Calculated properties

We ran RPBE//rev-vdW-DF2 on the surface reaction CH2CH_ads → CH2_ads + CH_ads on RuAl(100), Al termination and found that its energy barrier for the surface reaction from the adsorbed initial state is 2.23 eV.
When a substitutional oxygen impurity at the nitrogen site complexed with a substitutional magnesium impurity at the silicon site in β-silicon nitride (charge 0, spin 1/2, on the N site with 3 Si at a mean 1.74 Å, about C1 symmetry, nucleus: Si with 4 N at 1.72 to 1.74 Å, 1.74 Å from the atom with the most spin, the higher in isotropic coupling's size of 2 such) is calculated with r²SCAN on HSE06 geometries (remark: the isotropic part lacks core polarization), the ²⁹Si isotropic hyperfine coupling constant is 27.6 MHz and the A_dip(²⁹Si) (A∥ = A_iso + 2A_dip) is 0.23 MHz.